Task: estimate the HSE06 result for CrHPO3·2H2O (P212121).
Answer: theoretical least direct gap 4.51 eV